Within r2SCAN, CuCo3Zr2 [P6_3/mmc, no. 194] is found to have an average QTAIM atomic volume of Zr of 14.2 Å^3, an average QTAIM atomic volume of Co of 14.3 Å^3 and an average QTAIM atomic volume of Cu of 14.4 Å^3.
Within r2SCAN+U, PuCa2TlCl8 [P2/m, no. 10] is found to have an average QTAIM atomic volume of Tl of 31.1 Å^3, an average QTAIM atomic volume of Ca of 13.9 Å^3, an average QTAIM atomic volume of Pu of 20.8 Å^3 and an average QTAIM atomic volume of Cl of 35.2 Å^3.
Within r2SCAN, Pt2Mg5Sr [Immm, no. 71] is found to have an average QTAIM atomic volume of Sr of 21.6 Å^3, an average QTAIM atomic volume of Mg of 10.4 Å^3 and an average QTAIM atomic volume of Pt of 53.7 Å^3.
Sn2MnTi8 [Immm, no. 71] was studied in r2SCAN, where its average QTAIM atomic volume of Ti equals 13.8 Å^3, its average QTAIM atomic volume of Mn equals 21.7 Å^3 and its average QTAIM atomic volume of Sn equals 29.9 Å^3.
Within r2SCAN, La2CuZnSi2 [P-6m2] is found to have an average QTAIM atomic volume of La of 22.9 Å^3, an average QTAIM atomic volume of Cu of 18.1 Å^3, an average QTAIM atomic volume of Zn of 19.0 Å^3 and an average QTAIM atomic volume of Si of 24.8 Å^3.
ScZrS3 [P21/m] was studied in r2SCAN, where its average QTAIM atomic volume of Sc equals 10.3 Å^3, its average QTAIM atomic volume of Zr equals 13.2 Å^3 and its average QTAIM atomic volume of S equals 27.8 Å^3.
Ga5Au2Ca [C2/m, no. 12] was studied in r2SCAN, where its average QTAIM atomic volume of Ca equals 14.6 Å^3, its average QTAIM atomic volume of Au equals 25.8 Å^3 and its average QTAIM atomic volume of Ga equals 17.5 Å^3.
Within r2SCAN, Ca2PaF11 [Ibam] is found to have an average QTAIM atomic volume of Ca of 12.1 Å^3, an average QTAIM atomic volume of Pa of 14.3 Å^3 and an average QTAIM atomic volume of F of 15.9 Å^3.
Ca7Mg [Fm-3m] was studied in r2SCAN, where its average QTAIM atomic volume of Ca equals 28.1 Å^3 and its average QTAIM atomic volume of Mg equals 64.2 Å^3.
Within r2SCAN, Y6TeS12 [R-3, no. 148] is found to have an average QTAIM atomic volume of Y of 14.7 Å^3, an average QTAIM atomic volume of Te of 17.9 Å^3 and an average QTAIM atomic volume of S of 29.0 Å^3.
PaNiBaSe4 [P2_1/m, no. 11] was studied in r2SCAN+rVV10, where its average QTAIM atomic volume of Ba equals 26.2 Å^3, its average QTAIM atomic volume of Ni equals 12.9 Å^3, its average QTAIM atomic volume of Pa equals 20.0 Å^3 and its average QTAIM atomic volume of Se equals 28.0 Å^3.
Within r2SCAN, Ir3NiLa2 [R-3m, no. 166] is found to have an average QTAIM atomic volume of La of 18.6 Å^3, an average QTAIM atomic volume of Ni of 13.0 Å^3 and an average QTAIM atomic volume of Ir of 19.9 Å^3.
Zr2Cu3AuAl2 [P3m1] was studied in r2SCAN, where its average QTAIM atomic volume of Zr equals 14.3 Å^3, its average QTAIM atomic volume of Cu equals 17.6 Å^3, its average QTAIM atomic volume of Au equals 26.3 Å^3 and its average QTAIM atomic volume of Al equals 10.6 Å^3.
BaRh3P2 [C2/m] was studied in r2SCAN, where its average QTAIM atomic volume of Ba equals 26.2 Å^3, its average QTAIM atomic volume of Rh equals 17.2 Å^3 and its average QTAIM atomic volume of P equals 17.2 Å^3.
CrCm2N4 [Pnma, no. 62] was studied in r2SCAN, where its average QTAIM atomic volume of Cr equals 7.2 Å^3, its mean Bader volume per curium atom equals 17.2 Å^3 and its average QTAIM atomic volume of N equals 13.1 Å^3.
Mn4Tb2Ba2O11 [Ibam, no. 72] was studied in r2SCAN+U, where its average QTAIM atomic volume of Ba equals 21.2 Å^3, its average QTAIM atomic volume of Tb equals 13.5 Å^3, its average QTAIM atomic volume of Mn equals 8.3 Å^3 and its average QTAIM atomic volume of O equals 12.2 Å^3.